Computed values

formula, case, theory, remark, result
gaseous IrMe(CO), name: carbonyl(methyl)iridium, ωB97X-D3(BJ), -, ZPE correction 1.210 eV; min. harmonic vib. freq. 127 cm⁻¹; maximum harmonic wavenumber ν̃_max 3136 cm⁻¹
TiN(001)–amorphous Al2O3–TiN(001) junction, O atom (bonded to 2 Al at 1.76 to 1.79 Å and 1 Ti at 2.18 Å; 2.1 Å into the amorphous Al2O3 from the electrode's outer plane) in a stack, LAK ΔSCF on r²SCAN geometries, "atoms' shifts narrowly missed their lab check; one small model of the interface; the stack has a lower, rebuilt form; the shift's zero is unsure by a few tenths of an eV", O 1s binding energy shift relative to the average in amorphous Al2O3 at 3 to 5.5 Å from the metal -1.57 eV
an extra Ga atom in hydrogenated amorphous silicon carbonitride (SiCN:H) with 21% H, "charge 0, mean over cells", DFT-r2SCAN, the glass is a bond-switching model; the guest binds to a flaw of the glass in some cells, Bader net charge qB of Ga at the initial site of the migration path 0.97 e; total magnetic moment in the initial state of migration 1 μB; distance between Ga and the closest neighboring atom in the initial configuration for migration 1.98 Å; elastic strain energy of the glass network at the start of migration 2.50 eV
a shorted capacitor of wurtzite GaN (0001) between Si-ended NiSi2(111) electrodes, "8 cation planes thick, fluorite-type NiSi2 strained to fit the film, abrupt single-domain model", PBEsol on r²SCAN+rVV10 geometries, "the same calculation in r2SCAN+rVV10 missed its lab check; carriers spilled into the film in r2SCAN+rVV10, so barriers and fields reflect a pinned band edge, not the interface; includes any change in the interface's bonding", Φn(P away from electrode) − Φn(P toward electrode) -0.98 eV
interstitial H in amorphous In-Ga-Zn oxide (In:Ga:Zn = 1:1:4), mean over sites, DD-PBE0, a learned potential made the glass; not checked against measurements, "Em,min for one proton hop to another O, q = +1 0.64 eV"
α-cristobalite SiO2(101) with 4.9 single silanols per nm², "ordered monolayer of the silanetriol C11H26O4Si (O-H* + R-Si(OH)3 → O-Si(OH)2R* + H2O, R = 11-hydroxyundecyl)", rev-vdW-DF2, "not checked against measurements; the silanes aren't cross-linked; a small difference, which magnifies errors", "reaction energy ΔEr per molecule inserted into the monolayer (from 2.45 to 4.90 molecules/nm², negative if downhill) -1.7 eV"
adsorbed Mo monomer on S-modified Cu(100) (¼ ML S), -, RPBE, "the same calculation in r2SCAN+rVV10 missed its lab check on metal adatoms; the adatom is metastable, as it's lower once it enters or rearranges the surface; functionals disagree on its spin; the added element's arrangement is assumed", adatom binding energy relative to the free atom (negative = bound) -3.068 eV
bare Ta(110), "ordered monolayer of the phosphonic acid C4H11O3P (R-PO(OH)2 → RPO3H* + ½ H2, R = butyl), 5.21 molecules per nm², 2 per cell", r²SCAN+rVV10 on rev-vdW-DF2 geometries, "not checked against measurements; a proton has passed between the heads, so the equation gives their average form", grafting energy per molecule from the vapour onto the ungrafted surface (favourable when negative) -3.34 eV
clean Ru(0001) surface, "C atom (bonded to H and 2 C; one of 3 alike) of intact adsorbed benzene, at a coverage of 0.99/nm²", RPBE ΔSCF on r²SCAN+rVV10 geometries, not checked against measurements, "core-level C 1s binding-energy shift (relative to C bonded to H and 2 C in gaseous C6H6, after adding the adsorbate-free surface's work function) -0.86 eV"
gas-phase reaction GeH3(NH2) → GeH3 + NH2, -, a collision-limit estimate on CCSD(T)//PBE0-D3(BJ), not checked against measurements, log10 of the upper limit to the high-pressure-limit rate constant (s⁻¹) at 200 °C -20.7; log10 of the upper limit to the high-pressure-limit rate constant (s⁻¹) at 300 °C -14.0; log10 of the upper limit to the high-pressure-limit rate constant (s⁻¹) at 400 °C -9.4
clean W(110) surface, "MoOCl4 adsorbed on a full inhibitor layer of (dimethylamino)trimethylsilane (bound by SiMe3(NMe2) → SiC5H14N* + ½ H2; 2.0 per nm²), 1.48 nm² supercell, gas pressure 10 Pa", transition-state theory on rev-vdW-DF2//r²SCAN+rVV10, "not checked against measurements; the inhibitors move aside, over an unknown barrier; with estimated vibrations", "log10 θeq of the intact molecule at 400 °C, neglecting reactions 0.0"
"slab model of the orthorhombic Pca21 Hf0.5Zr0.5O2 (100) surface (free-standing, 6 cation layers)", "P ∥ c, alternating Hf/Zr planes, 2 H2O(ads)/26 Å² on each face", one-shot HSE06 on r²SCAN+rVV10 orbitals and geometries, the same calculation in r2SCAN+rVV10 missed its lab check, "specific surface energy (mean of both faces, relative to the crystal and free H2O at 0 K) 0.03 J m⁻²; mean H2O uptake energy per molecule, relative to the adsorbate-free film (negative if downhill) -1.132 eV"